Calculated properties

Q: What does r²SCAN+rVV10 give for SnBa<sub>3</sub>S<sub>4</sub> (Pmm2)?
A: The energy above hull is 53 meV/atom, the cohesive energy is 4.74 eV/atom, the density is 4.45 g/cm³ and the formation energy with spin-orbit coupling is -1.935 eV/atom.